Calculated properties

At the LDA level, a bilayer of α-In2Se3-type Al2Te3 (fourfold side down) on α-In2Se3-type Al2Te3 (fourfold side up) midway between AcBbA BcCaB and AcBbA CaAbC stacking (stacking order: bottom → top, anions: uppercase) (remark: not checked against measurements) shows an energy relative to AcBbA BcCaB stacking of 19.70 meV per unit cell and an interlayer spacing between the facing atomic planes of 3.527 Å.
At the RPBE ΔSCF on r²SCAN+rVV10 geometries level, a C atom (bonded to O and Ru, and to Cu of the surface; one of 2 alike) of intact adsorbed RuCpEt(CO)2 on adsorbate-free Cu(111) (θ = 1.14 nm⁻²) (remark: not checked against measurements) shows a core-level C 1s binding-energy shift (relative to C bonded to O and Ru in gaseous RuCpEt(CO)2, after adding the adsorbate-free surface's work function) of -1.95 eV.
At the r²SCAN molecular dynamics level, the recoil ejection of H from the surface of hydroxylated (0001) surface of α-Al2O3, with 15.3 nm⁻² bridging OH (H recoil perpendicular to and away from the surface, outermost site, 1 H–O surface bond, cell area 1.37 nm², 0 K) (remark: not checked against measurements) shows an outward kinetic energy left to the H once it has escaped (estimated after a recoil of 5.321 eV) of 0.13 eV and an outward kinetic energy left to the H once it has escaped (estimated after a recoil of 7.32 eV) of 2.21 eV.
At the RPBE on rescaled r²SCAN geometries level, an extra Cl atom in amorphous W2N (in one cell, at the highest saddle of the easiest endless path, with nearby atoms W 2.38, W 2.39, W 2.46, N 2.54, N 2.58, N 2.63, W 2.84, W 2.89, W 2.97 Å away, without zero-point energy) (remark: not checked against measurements; a cell of the glass isn't fully settled; the settled glass's own saddles weren't calculated, which makes the barrier unsure; an unconverged hop may be higher; for H in metallic glasses such barriers are mostly above the measured ones; a learned potential made the glass) shows an activation energy of permeation (per atom, from Cl2 gas) of 4.21 eV.